DFT results

TlBiHgF6 [P-31c] was studied in r2SCAN, where its mean Bader charge (Tl) equals 0.92 e, its mean Bader charge (Bi) equals 2.24 e, its mean Bader charge (Hg) equals 1.33 e and its mean Bader charge (F) equals -0.75 e.
C8H14O6 [P21] was studied in r²SCAN+rVV10, where its mean Bader charge (C) equals 0.52 e, its mean Bader charge (H) equals 0.21 e and its mean Bader charge (O) equals -1.19 e.
Within r²SCAN+rVV10, Ca6As2PN [P21/c] is found to have a mean Bader charge (Ca) of 1.40 e, a mean Bader charge (As) of -2.11 e, a mean Bader charge (P) of -2.09 e and a mean Bader charge (N) of -2.09 e.
BaPdAuGaSn [P4/nmm] was studied in r2SCAN, where its mean Bader charge (Ba) equals 1.31 e, its mean Bader charge (Pd) equals -0.72 e, its mean Bader charge (Au) equals -1.13 e, its mean Bader charge (Ga) equals 0.32 e and its mean Bader charge (Sn) equals 0.22 e.
Ba3Ga2Ge4 [C2/m] was studied in r2SCAN, where its mean Bader charge (Ba) equals 1.19 e, its mean Bader charge (Ga) equals -0.29 e and its mean Bader charge (Ge) equals -0.74 e.
Within r²SCAN+rVV10, C12H8CdN8 [C2/c] is found to have a mean Bader charge (Cd) of 1.30 e, a mean Bader charge (C) of 0.17 e, a mean Bader charge (N) of -0.52 e and a mean Bader charge (H) of 0.10 e.
Within r2SCAN, ScMn3P2 [C2/m] is found to have a mean Bader charge (Sc) of 1.60 e, a mean Bader charge (Mn) of 0.39 e and a mean Bader charge (P) of -1.38 e.
RbLiHgS2 [I-4m2] was studied in r²SCAN+rVV10, where its mean Bader charge (Rb) equals 0.83 e, its mean Bader charge (Li) equals 0.89 e, its mean Bader charge (Hg) equals 0.36 e and its mean Bader charge (S) equals -1.04 e.
BaCu2Ga5 [Immm] was studied in r2SCAN, where its mean Bader charge (Ba) equals 1.21 e, its mean Bader charge (Cu) equals -0.44 e and its mean Bader charge (Ga) equals -0.06 e.
Within r²SCAN+rVV10, IrI3 [R-3] is found to have a mean Bader charge (Ir) of 0.17 e and a mean Bader charge (I) of -0.06 e.
LaPd2Al2 [P4/nmm] was studied in r2SCAN, where its mean Bader charge (La) equals 1.56 e, its mean Bader charge (Pd) equals -2.16 e and its mean Bader charge (Al) equals 1.38 e.
Ti10GeSb6 [P-31m] was studied in r2SCAN, where its mean Bader charge (Ti) equals 1.09 e, its mean Bader charge (Ge) equals -1.48 e and its mean Bader charge (Sb) equals -1.57 e.
Na2HgPtI6 [P1] was studied in r²SCAN+rVV10, where its mean Bader charge (Na) equals 0.87 e, its mean Bader charge (Hg) equals 0.41 e, its mean Bader charge (Pt) equals 0.00 e and its mean Bader charge (I) equals -0.36 e.
Within r²SCAN+rVV10, LiYbBi [Pnma] is found to have a mean Bader charge (Li) of 0.85 e, a mean Bader charge (Yb) of 1.28 e and a mean Bader charge (Bi) of -2.13 e.
Within r²SCAN+rVV10, HgAsS2Br [P21/m] is found to have a mean Bader charge (Hg) of 0.65 e, a mean Bader charge (As) of 0.91 e, a mean Bader charge (S) of -0.58 e and a mean Bader charge (Br) of -0.41 e.
UIrB3 [P63/mmc] was studied in r2SCAN, where its mean Bader charge (U) equals 1.82 e, its mean Bader charge (Ir) equals -0.48 e and its mean Bader charge (B) equals -0.45 e.
C15H16Cl2N2Pd [P-1] was studied in r²SCAN+rVV10, where its mean Bader charge (N) equals -1.15 e, its mean Bader charge (H) equals 0.09 e, its mean Bader charge (Pd) equals 0.71 e, its mean Bader charge (C) equals 0.09 e and its mean Bader charge (Cl) equals -0.58 e.
Ba2Mn2S5 [P4/mmm] was studied in r2SCAN, where its mean Bader charge (Ba) equals 1.52 e, its mean Bader charge (Mn) equals 1.28 e and its mean Bader charge (S) equals -1.12 e.
Pd7SnBi2P2 [I4/mmm] was studied in r2SCAN, where its mean Bader charge (Pd) equals -0.25 e, its mean Bader charge (Sn) equals 0.80 e, its mean Bader charge (Bi) equals 0.44 e and its mean Bader charge (P) equals 0.04 e.
Within r2SCAN, CaMg2Ga10 [Fmmm] is found to have a mean Bader charge (Ca) of 1.40 e, a mean Bader charge (Mg) of 1.52 e and a mean Bader charge (Ga) of -0.44 e.
Fr2Tl3Br5 [C2/m] was studied in r²SCAN+rVV10, where its mean Bader charge (Fr) equals 0.85 e, its mean Bader charge (Tl) equals 0.66 e and its mean Bader charge (Br) equals -0.73 e.
Within r²SCAN+U, SrCuNiF6 [C2] is found to have a mean Bader charge (Sr) of 1.76 e, a mean Bader charge (Cu) of 1.44 e, a mean Bader charge (Ni) of 1.49 e and a mean Bader charge (F) of -0.78 e.
Zr8C4ON3 [R-3m] was studied in r2SCAN, where its mean Bader charge (Zr) equals 1.99 e, its mean Bader charge (C) equals -2.17 e, its mean Bader charge (O) equals -1.50 e and its mean Bader charge (N) equals -1.92 e.
Within r2SCAN, TiTaMo [Cm] is found to have a mean Bader charge (Ti) of 1.07 e, a mean Bader charge (Ta) of -0.08 e and a mean Bader charge (Mo) of -0.99 e.